GGA-PBEsol predicts that the band of the O-H stretch of hydrogen-bonded OH bonded to two Al (the higher in wavenumber of 2 such; one mode per cell) at the reacting site before the step O-SiMe3* + ZnEt2 → O-ZnEt* + SiMe3Et (earlier: SiMe3(NMe2) binds at O-H and loses NMe2 as HNMe2) on α-Al<sub>2</sub>O<sub>3</sub>(0001) (hydroxylated, bridging OH: 15.3 nm⁻²) (1.4 nm² supercell) (remark: not checked against measurements) has an infrared band strength per cell for out-of-plane polarisation of 130 km/mol.
HSE06 hybrid DFT gives the carbon-carbon pair (CSi–CSi) in β-SiC (most stable geometry for each charge state) (remark: not checked against measurements) a relaxation volume ΔV<sub>rel</sub> of the +2 charge state, Fermi energy at the valence band edge of -15.1 Å3, a relaxation volume in charge state +2 with the Fermi level at the conduction band minimum of -15.9 Å3, a lower bound over defect orientations of the formation energy change per unit tensile biaxial strain in the (001) plane, charge +2, Fermi level at VBM of 261 meV/%, a maximum dE_f/dε over defect orientations for biaxial tensile strain in the (001) plane, q = +2, E<sub>F</sub> at the VBM of 349 meV/%, a dE_f/dε for uniaxial stress ∥ [110] (ε > 0 in tension, q = +2, E<sub>F</sub> = E<sub>VBM</sub>, min. over orientations) of 58 meV/% and a strain coefficient of the formation energy (tension positive) for uniaxial loading along [110] with free lateral relaxation, most positive over orientations, charge +2, Fermi level at E<sub>V</sub> of 218 meV/%.
rev-vdW-DF2 gives Al(CH<sub>3</sub>)F<sub>2</sub>(ads) → AlF<sub>2</sub>(ads) + CH<sub>3</sub>(ads) on mixed-terminated (Al/Ru) RuAl(110) (remark: this method puts whole depositions too far uphill) a reaction energy for separately adsorbed reactants and products of -0.09 eV.
ωB97M-V//ωB97X-D3(BJ) predicts that the protonolysis reaction Ru(CH<sub>3</sub>O)F<sub>4</sub>(g) + CH<sub>3</sub>OH(g) → Ru(CH<sub>3</sub>O)<sub>2</sub>F<sub>3</sub>(g) + HF(g) (remark: this method missed its lab check on transition metals' reaction enthalpies; a ground state's spin is unsure) has a ΔH<sub>rxn</sub> at 298 K of -24.4 kJ/mol, a ΔG<sub>rxn</sub> (100 °C, 1 bar) of -10.7 kJ/mol, a ΔG<sub>rxn</sub> (200 °C, 1 bar) of -7.1 kJ/mol, a ΔG<sub>rxn</sub> (300 °C, 1 bar) of -3.6 kJ/mol and a ΔG<sub>rxn</sub> (400 °C, 1 bar) of -0.3 kJ/mol.
GGA-PBEsol predicts that the band of the Hf-Cl stretch of Cl bonded to Hf (the higher in wavenumber of 2 such; one mode per cell) at the reacting site after the step Ge-O-H* + HfCl4 → Ge-O-HfCl3* + HCl (earlier: GeCl4 binds at O-H and loses Cl as HCl, then H2O replaces the grafted group's Cl with OH, releasing HCl (three times)) on α-cristobalite SiO2(101) with 4.9 single silanols per nm² (1.6 nm² cell) (remark: not checked against measurements; the product may have lower forms; less sure, as it couples to atoms that were held; rough, from few k-points) has an integrated IR absorption intensity per cell, summed over both in-plane polarisations of 13 km/mol.
RPBE//rev-vdW-DF2 gives the reaction SiCl4* → SiCl3* + Cl* on Si-terminated tetragonal MoSi2(112) precovered with 3.6 (Cp) per nm² (1.65 nm² surface supercell) (remark: the barrier may be too high, as the path starts above the reactants' lowest state; the layer rearranges into a higher form than its reference, and a lower one may exist; the search may have missed a lower arrangement of the layer; the saddle is mainly another motion than the bond's breaking) a saddle-point energy with respect to the gaseous reactant of 4.55 eV.
HSE06 on r2SCAN geometries predicts that an In atom (bonded to 5 O; to 6 O without the defect; 2.12 Å from the defect) at an O vacancy (charge 0; the missing O was bonded to 4 In; nearest metals In at 2.0 Å, In at 2.1 Å, In at 2.2 Å, In at 2.6 Å and Ga at 3.5 Å) in amorphous In-Ga-Zn oxide (In:Ga:Zn = 3:1:2) (remark: such values missed their lab check, which had only other elements; a learned potential made the glass; includes a lasting rearrangement of the glass) has a ¹¹⁵In NMR quadrupolar coupling parameter C_Q of 229 MHz.
r2SCAN meta-GGA predicts that manganese substituting for boron (MnB) in cubic BAs (spin magnetic moments of 3 and 4 μB in charge states +1 and 0, respectively) (remark: may be a broken-symmetry spin state) has a generalized coordinate change ΔQ, charge states +1/0 of 1.17 amu^½ Å and a largest single-atom relaxation between charge states +1 and 0 of 0.05 angstrom.
GGA-PBEsol gives Zn diffusion in bulk hcp Ru (remark: the same calculation in r2SCAN missed its lab check) a Q<sub>d</sub>, including any defect formation of 4.98 eV.
r2SCAN meta-GGA predicts that interstitial hydrogen near the interface of nitridated SiO<sub>2</sub> on 4H-polytype SiC(11-20) (distance to interface 2 = 4.9 Å, in a-SiO<sub>2</sub>, CN(O) = 1 at q = +1, CN(Si) = 1 at q = -1) (remark: one site in one model; shallow levels aren't counted; its depth differs with its charge) has a q(E<sub>F</sub> = E<sub>VBM</sub>), 4H-SiC of 1 e and a q at E<sub>F</sub> = E<sub>CBM</sub> (4H-SiC) of -1 e.
optB88-vdW//rev-vdW-DF2 gives the conversion of adsorbed CH<sub>3</sub>CH<sub>2</sub>I to adsorbed C<sub>2</sub>H<sub>5</sub> plus adsorbed iodine on Rh(111) covered beforehand by 1.3 hfac per nm² (1.57 nm² cell, hfac: hexafluoroacetylacetonate) (remark: the same calculation in rev-vdW-DF2 missed its lab check on clean surfaces' barriers; any barrier to entering the layer is left out; further bonds break past the saddle) a saddle-point energy with respect to the gaseous reactant of -1.35 eV.
DD-PBE0 predicts that chlorine substituting for oxygen in amorphous gallium zinc oxide with Ga:Zn = 2:1 (O site, originally CN = 3 with r(O–Ga) = 1.82, 1.84 Å and r(O–Zn) = 1.95 Å) (remark: a learned potential made the glass; not checked against measurements; one site in one model) has a Fermi level, counted upwards from the conduction band minimum, at which the ion takes two electrons and parts into a neutral O vacancy and a distant ion (charge +1) of -0.55 eV.